DFT results

DFT (r2SCAN) gives tetragonal P42/nmc HfO2 with Sc and Ta substituting 12.5% and 12.5% of the cations, respectively (zero stress, one Hf24Sc4Ta4O64 special quasirandom structure (SQS)) (remark: the same calculation in r2SCAN+rVV10 missed its lab check; the tetragonal cell is distorted, and is tetragonal only on average) an E − E_Pca2_1 of 62.7 meV per formula unit.
transition-state theory on r²SCAN+rVV10 gives one HCl molecule in amorphous SiO2 (OH/Si = 1/6, modeled as Si36O75H6) (diffusion bottleneck of a single cell, in an Si10O10 ring, centered 0.68 Å from the closest atom of the guest-free glass, closest contact d(H–O) = 1.56 Å) (remark: not checked against measurements; the glass is a bond-switching model; the top is approximate, as no saddle converged; uncertain by an order of magnitude or more; a real film may be far more permeable) a decimal logarithm of the permeability P (mol m⁻¹ s⁻¹ Pa⁻¹) of that simulation cell in the dilute-gas limit at 200 °C of -33.7 and a decimal logarithm of the permeability P (mol m⁻¹ s⁻¹ Pa⁻¹) of that simulation cell in the dilute-gas limit at 400 °C of -28.4.
r²SCAN+rVV10 gives R-stacked bilayer MoSe2 sliding from the AbA BcB to the AbA CaC configuration (stacking listed bottom to top, anions in uppercase) (remark: this method missed its lab check) a shear domain wall width (Frenkel-Kontorova model) of 4.06 nm.
optB88-vdW//PBE0-D3(BJ) predicts that the gas-phase reaction Cu(dmap)2 → Cu(CH3N(CH3)CH2CHO)(dmap) + CH3 (dmap: 1-dimethylamino-2-propoxide) (remark: not checked against measurements; a species has a lower, rearranged form) has a molar reaction enthalpy at 298 K of 256.8 kJ mol⁻¹.
RPBE on rescaled r²SCAN geometries gives cubic ruthenium aluminide (RuAl) (Pm-3m) (remark: not checked against measurements) an area-normalised bulk conductance in the ballistic limit ([1-10] direction, 300 K) of 1.33 ×10¹⁵ S/m².
LC-ωPBE-D3(BJ)/SMD//B3LYP-D4 with no outer waters and a literature proton hydration energy gives H⁺ release from aqueous [Pb(H2PO4)(H2O)4]⁺ with elimination of H2O to form dissolved [Pb(HPO4)(H2O)3] (ligand, in any protonation state: phosphate) (remark: the same calculation in ωB97M-V/SMD missed its lab check; the method's mean absolute error on like measurements is 4.1 log units) a pKa value at 25 °C of 3.3.
DFT-PBEsol gives tetragonal Hf0.5Zr0.5O2 (P42/nmc) (on a (101) polar-phase template at -1% epitaxial strain, in its own energetically favored orientation, one Hf16Zr16O64 quasirandom configuration) (remark: the same calculation in r2SCAN+rVV10 missed its lab check) a tr(ε^S)/3 (static, relative) of 52.7, a clamped out-of-plane static dielectric constant, with the fourfold axis tilted about 45° from the normal of 48.8, a lowest principal static dielectric constant at constant strain of 18.7, an intermediate principal clamped static permittivity ε^S of 64.6 and a largest principal static dielectric constant at fixed strain of 74.7.
harmonic transition-state theory on optB88-vdW//rev-vdW-DF2 predicts that the reaction CH3OH* → CH3* + OH* on N-terminated ε-TaN(10-11) (remark: the same calculation in rev-vdW-DF2 missed its lab check on barriers) has a log10 of the rate constant of the forward reaction in s⁻¹ at 200 °C of 3.8, a log10 of the rate constant of the forward reaction in s⁻¹ at 300 °C of 5.4, a log10 of the rate constant of the forward reaction in s⁻¹ at 400 °C of 6.6, a base-10 logarithm of the per-site reverse rate constant in s⁻¹ at 300 °C and unit coverages of -14.5 and a log10 of the reactive sticking coefficient at 300 °C of 0.0.
DFT (r2SCAN) predicts that an In atom (bonded to 6 O; 3.89 Å from the defect) at interstitial H (charge -1; as H on metal; nearest metals Zn at 1.5 Å, Ga at 2.5 Å, Ga at 2.7 Å, In at 2.9 Å and Ga at 3.0 Å) in amorphous InGaZnO4 quenched at 3 K/ps (remark: not checked against measurements; a learned potential made the glass; usually not the lowest form at this charge; includes a lasting rearrangement of the glass; without the cell's charged background, about 0.2 eV higher per unit of positive charge; with the core hole its sign may differ) has a ΔE_B(In 1s, initial state) with respect to the pristine-film In average of 0.01 eV and a change in the atom's initial-state In 1s binding energy on introducing the defect of 0.13 eV.
DFT (r2SCAN) predicts that Co interstitial migration in hexagonal niobium diboride (NbB2) (P6/mmm) has a magnetic moment of the cobalt atom in the minimum-energy configuration of 0.0 μB, a relaxation volume in the lowest-energy state of 16.1 Å^3 and a shortest Co-B distance in the lowest-energy state of 1.91 Å.
r²SCAN+rVV10//rev-vdW-DF2 gives Ni(dmap) adsorbed on Ni/Si-terminated NiSi(010) (axes b < a < c) (dmap: 1-dimethylamino-2-propoxide) (remark: the same calculation in rev-vdW-DF2 missed its lab check) a formation energy w.r.t. Ni(s) + CH4(g) + H2O(g) + NH3(g) + H2(g) of 1.85 eV.
RPBE on r²SCAN+rVV10 geometries gives a SrRuO3/t-BaTiO3 (P4mm)/SrRuO3 (001) junction with SrO-terminated electrodes at zero bias (short circuit) (ferroelectric thickness 21 cation layers, TiO2 terminal planes, cubic perovskite SrRuO3 contacts strained to match the film, ideally abrupt interfaces, one domain) (remark: the same calculation in r2SCAN+rVV10 missed its lab check; a band edge may be pinned at the Fermi level; includes any change in the interface's bonding) a change in electron barrier height on polarisation reversal (pointing away from the electrode minus towards it) of 0.79 eV.
rev-vdW-DF2//r²SCAN+rVV10 gives the reaction HfCp(NMe2)3 → Hf(C5H5)(NMe2)2* + NMe2* (HfCp(NMe2)3 = (cyclopentadienyl)tris(dimethylamido)hafnium) at a full inhibitor layer of 1,2,4-triazole (bound by triazole → C2H2N3* + ½ H2; 5.4 per nm²) on bare Cu(111) slab (supercell area of 1.48 nm²) (remark: not checked against measurements; a lower path may exist; an unconfirmed saddle; the inhibitors move aside, over an unknown barrier) an energy of the transition state with respect to the separated reactants of 1.27 eV, a surface reaction barrier starting from the adsorbed state of 2.47 eV and an inhibitor-induced shift in transition-state energy (inhibited minus uninhibited surface, each at its best site) of 1.47 eV.
transition-state theory on HSE06-D3(BJ)//r²SCAN+rVV10 predicts that tetrakis(dimethylamido)molybdenum adsorbed on amorphous Ta2O5 with 4.7 OH per 100 Å² of surface (supercell area of 1.27 nm²) (remark: not checked against measurements; one patch of a glass that a learned potential made; the slab has a lower form) has an Arrhenius E_des for intact molecular desorption at 250 °C of 1.30 eV, a log10(k_des/s⁻¹) for molecular desorption at 150 °C of 9.0 and a log10(k_des/s⁻¹) for molecular desorption at 250 °C of 12.0.
a collision-limit estimate on PBE0-D3(BJ) gives the gas-phase reaction InCl2(dmae) → InCl2 + dmae (dmae: 2-dimethylaminoethoxo) (remark: not checked against measurements) a log10 k_∞ (s⁻¹), upper bound, 200 °C of -18.9, a log10 k_∞ (s⁻¹), upper bound, 300 °C of -12.0 and a log10 k_∞ (s⁻¹), upper bound, 400 °C of -7.2.
rev-vdW-DF2//r²SCAN+rVV10 predicts that the reaction N-H* + MoO2(acac)2 → N-MoO2(acac)* + Hacac (MoO2(acac)2 = bis(acetylacetonato)dioxomolybdenum) on amorphous Si3N4 with 4.3 NH2 and 4.3 NH per nm² (2.33 nm² cell) (remark: not checked against measurements; its edge-sharing tetrahedra may be unusually reactive; one patch of a glass that a learned potential made; the slab has a lower form) has a reaction energy to the adsorbed products, relative to the separated reactants of -0.67 eV, a ΔE_r for non-interacting reactants going to non-interacting products of -0.05 eV and a ΔE_des (gaseous product) of 0.62 eV.
LAK on r²SCAN geometries gives a Zn atom (neighbours O at 1.94, 1.97, 2.00 and 2.45 Å; H at 1.66 Å; nearest metal Zn at 2.68 Å; 1.66 Å from the defect) at interstitial H (charge 0; as H on metal; nearest metals Zn at 1.7 Å, In at 2.2 Å, Zn at 2.3 Å, In at 2.6 Å and Zn at 2.9 Å) in non-crystalline In-Zn oxide of metal composition In:Zn = 1:1 (remark: a learned potential made the glass; the structure isn't a minimum in HSE06; the isotropic part lacks core polarization; this form is never the stable one in HSE06) an isotropic HFCC of ⁶⁷Zn of -31.8 MHz, a ⁶⁷Zn hyperfine coupling A_xx (smallest-magnitude principal value) of -13.4 MHz, a principal ⁶⁷Zn hyperfine coupling constant of intermediate magnitude of -30.6 MHz and a largest-magnitude principal component of the zinc-67 hyperfine interaction of -51.3 MHz.
DFT-PBEsol predicts that polar orthorhombic (Pca21) ZrO2 with Ti on 6.25% of the cation sites ((001) film at -3% biaxial strain, one quasi-random Zr30Ti2O64 cell) (remark: not checked against measurements) has a tr(ε^S)/3 (static, relative) of 25.5, a static relative permittivity ε_r along the film normal at constant strain of 27.8, a mean optical dielectric constant of 5.68, an ε_a at fixed strain (static, long axis) of 22.0, an ε_b at fixed strain (static) of 26.7 and a static dielectric constant along the polar c axis at fixed strain of 27.8.
RPBE//rev-vdW-DF2 predicts that the surface reaction Nb(cyclo[CCHCHCHCH])(ads) → Nb(ads) + cyclo[CCHCHCHCH](ads) on NbSi2(10-12) (Si termination) (remark: this method puts whole depositions too far uphill; the surface itself rearranges) has an energy change of the surface reaction, each species adsorbed on its own of 1.72 eV.
r²SCAN with HSE06 band edges predicts that a Zn_Al center in monoclinic YAl3N4 (Cm) (ordered alloy, Wyckoff position 2a, coordinated by 4 N at an average distance of 1.96 Å) (remark: may be too deep; the host's gap may be too narrow; this method missed its lab check) has a (0/-1) level relative to the valence band maximum of 0.97 eV and a (0/-1) level's depth below the conduction band minimum of 2.74 eV.
r²SCAN+rVV10 gives the band of the Si-O stretch of OH bonded to Si (mixed with the motion of the slab's own bonds; one mode per cell) at the reacting site before the step O-SiH2I* + H2O → O-SiH2(OH)* + HI (earlier: SiH2I2 binds at O-H and loses I as HI) on α-cristobalite SiO2(101) surface with 4.9 single silanol groups per nm² (simulation cell of 1.6 nm²) a mean bond length ⟨r⟩ of the stretching bonds of 1.627 Å, a Cartesian harmonic force constant k coupling the two atoms along their bond of 26.9 eV/Å² and a contrib. of named motion to band of 67 %.
rev-vdW-DF2//r²SCAN+rVV10 gives the reaction Si-H* + MoOCl4 → Si-Cl* + MoHOCl3 on Si(100) (2×1) reconstructed surface with every dimer atom capped by one H (supercell area of 1.18 nm²) (remark: r2SCAN+rVV10 missed its lab check on barriers) an energy of the transition state with respect to the separated reactants of 0.08 eV.
PBEsol on HSE06 geometries gives interstitial O in α-Al2O3 (R-3c) (charge -1, spin 1/2, about C2 symmetry, nucleus: O with 3 Al at 1.84 to 1.99 Å and 1 O at 1.86 Å, part of the defect and with the most spin, mean of 2 alike) (remark: this charge is never the stable one) an isotropic hyperfine interaction with the oxygen-17 nucleus of -44.8 MHz, a ¹⁷O dipolar hyperfine coupling T (A∥ = a_iso + 2T) of -77.2 MHz, a ¹⁷O NQCC of -5.22 MHz and an integrated spin magnetization in the atom's Voronoi volume of 0.443 electrons.
LAK on r²SCAN geometries gives an In atom (bonded to 5 O; 3.97 Å from the defect) at an O vacancy holding one H (charge -1; as H on metal; the missing O was bonded to 3 In and 1 Ga; nearest metals Ga at 1.6 Å, In at 1.7 Å, In at 2.3 Å, In at 2.5 Å and Ga at 3.7 Å) in amorphous 3:2:1 indium-gallium-zinc oxide (remark: such values missed their lab check, which had only other elements; a learned potential made the glass; it may ionize in a larger cell; metals trap two of the electrons, and in HSE06 such forms are almost never as stable as charge +1) a C_Q(¹¹⁵In) of 209 MHz.